According to r2SCAN, orthorhombic barium gallium germanide Ba₃GaGe₃ (space group No. 44) has a SC gap of 0.32 meV, a relative variation of the superconducting energy gap Δ of 79 %, a London magnetic penetration depth of 100 nm, a superconducting coherence length of 170 nm, a phonon-enhanced Sommerfeld coefficient of 10 mJ/(K² mol of formula units) and a N(EF) for both spins of 0.37 per eV per atom.
At the r2SCAN level, hexagonal intermetallic YZn₅ (space group No. 191) shows a SC gap of 0.033 meV, a London magnetic penetration depth of 43 nm, a superconducting coherence length of 3600 nm, a phonon-enhanced Sommerfeld coefficient of 5.7 mJ/(K² mol of formula units), a N(EF) for both spins of 0.29 per eV per atom and a ħΩ_p of 5.4 eV.
According to PBEsol, tetragonal zirconium phosphide Zr₃P (space group No. 86) has a SC gap of 0.15 meV, a relative variation of the superconducting energy gap Δ of 31 %, a London magnetic penetration depth of 140 nm, a superconducting coherence length of 160 nm, a phonon-enhanced Sommerfeld coefficient of 11 mJ/(K² mol of formula units) and a N(EF) for both spins of 0.79 per eV per atom.
According to r2SCAN, Ti6O (space group P-31c) has a SC gap of 0.14 meV, a relative variation of the superconducting energy gap Δ of 120 %, a London magnetic penetration depth of 110 nm, a superconducting coherence length of 230 nm, a phonon-enhanced Sommerfeld coefficient of 14 mJ/(K² mol of formula units) and a N(EF) for both spins of 0.56 per eV per atom.